DFT results

1. rearranged form of amorphous Si3N4 with F and NH, one impact of a neutral 25 eV H atom, incident along the normal, aimed at a point 0.1 Å from the highest Si atom, on a line that passes 0.69 Å from F 0.6 Å above the top and 0.10 Å from Si 0.8 Å below the top, slab at 0 K: r2SCAN molecular dynamics (remark: one trajectory, not a mean; a learned potential made the glass) greatest recoil energy of any of the slab's N atoms 0.58 eV, greatest recoil energy of any of the slab's F atoms 0.66 eV, greatest recoil energy of any of the slab's H atoms 0.11 eV